DFT results

r²SCAN run on EuAsO₂I [#63] finished: volume = 20.6 Å^3/atom